Calculated properties

Calculations on C interstitial at the asymmetric Σ75 (3 -4 0)/(2 -11 10) grain boundary in fcc Ir (misorientation 52.2°) (site ranked 82 of 160 by stability with a machine-learned interatomic potential (1 = most stable), 0.9 solute atoms/nm²) with DFT-PBEsol (remark: not checked against measurements) yield a solute segregation energy with respect to the most stable solute site in bulk Ir (negative for attraction) of -0.66 eV.